First-principles data

Compound, Case, Method, Remark, Result
"MoH* + * → Mo* + H* on Si-terminated tetragonal MoSi2(112), with * a surface site", -, harmonic transition-state theory on RPBE//rev-vdW-DF2, "the barrier may be too low, as DFT didn't follow the whole path", "log10 k_f(200 °C) in s⁻¹ 6.0; log10 k_f(300 °C) in s⁻¹ 7.3; log10 k_f(400 °C) in s⁻¹ 8.2; log10 of the reverse rate constant in s⁻¹ at 300 °C, per site at unit coverages 6.0"
splitting of BHOC(CH3)(CHC(CH3)(O))* on Mo(110) into co-product adsorbates acetylacetonate (acac*) and BH*, acac: acetylacetonate, harmonic transition-state theory on r²SCAN+rVV10//rev-vdW-DF2, the same calculation in rev-vdW-DF2 missed its lab check on barriers, "log10 k_f(200 °C) in s⁻¹ 3.9; log10 k_f(300 °C) in s⁻¹ 5.5; log10 k_f(400 °C) in s⁻¹ 6.6; log10 of the reverse rate constant in s⁻¹ at 300 °C, per site at unit coverages 2.4"
the reaction Ru(tmm)(CO)3* → Ru(CH2C(CH)CH2)(CO)3* + H* on Ru(0001) precovered with 3.1 tmm per nm², "1.59 nm² cell, tmm: trimethylenemethane", harmonic transition-state theory on optB88-vdW//rev-vdW-DF2, "the same calculation in rev-vdW-DF2 missed its lab check on clean surfaces' barriers; may be too fast, as any rise to the separated fragments isn't counted", "log10 k_f(200 °C) in s⁻¹ -3.4; log10 k_f(300 °C) in s⁻¹ -1.0; log10 k_f(400 °C) in s⁻¹ 0.7; base-10 logarithm of the reaction probability per incident gas molecule at 300 °C, if not blocked by the layer -12.7"
the reaction CH3CH2CH2C* → CH3CH2CHC* + H* on Ir(111), -, harmonic transition-state theory on RPBE//rev-vdW-DF2, -, "log10 k_f(200 °C) in s⁻¹ 3.5; log10 k_f(300 °C) in s⁻¹ 5.1; log10 k_f(400 °C) in s⁻¹ 6.3; log10 of the reverse rate constant in s⁻¹ at 300 °C, per site at unit coverages 7.1"
the reaction CpH* → (Cp)* + H* on Rh(111) precovered with 7.9 CO per nm², 1.01 nm² cell, harmonic transition-state theory on r²SCAN+rVV10//rev-vdW-DF2, the same calculation in rev-vdW-DF2 missed its lab check on clean surfaces' barriers; the slab's lower magnetic state isn't used, "log10 k_f(200 °C) in s⁻¹ 11.9; log10 k_f(300 °C) in s⁻¹ 12.1; log10 k_f(400 °C) in s⁻¹ 12.3; log10 of the reverse rate constant in s⁻¹ at 300 °C, per site at unit coverages 5.9"